- orthorhombic Fe₂Pd in Cmcm, orthorhombic: r2SCAN meta-GGA magnetization M 2.12 Bohr magnetons per atom
- Fe2GeS4 in Pnma: r2SCAN meta-GGA magnetization M 0.00 Bohr magnetons per atom